Calculated properties

[DFT (r2SCAN)] Mo_Co at the Si-terminated CoSi₂(111)/Ta-terminated WC-type TaN(0001) coincidence interface, solute coverage 1 atom per 0.86 nm², 7:12 coincidence cell, 10.9° rotation, TaN strained -2.2% and -2.2% (remark: not checked against measurements; an idealized interface, with no sites tried inside the TaN; the conductor would break within itself first): free-surface segregation energy from its most stable form, off the lattice sites beside an empty Co site, in bulk CoSi2 (negative if bound) (solute on the CoSi2 fracture surface) = -0.77 eV